| Formula | System | Theory | Remark | Position of the vertical +1 → 0 level above the top of the valence band of In0.5Ga0.5As [eV] | Reorganisation energy released in charge state 0 after vertical charge transition from +1 [eV] | Position of the vertical 0 → +1 level above the top of the valence band of In0.5Ga0.5As [eV] | Reorganisation energy released in charge state +1 after vertical charge transition from 0 [eV] | Configuration coordinate displacement ΔQ for the +1/0 transition [amu^½ Å] |
|---|---|---|---|---|---|---|---|---|
| a P vacancy near the interface of pseudomorphic In0.5Ga0.5As on InP(001) | 5.2 Å into the InP from interface 1, at a site bonded to 4 In | HSE06 | one site in one model; one charge is only metastable; this method missed its lab check; includes rebonding | 1.11 | 0.42 | 0.36 | 0.33 | 7.4 |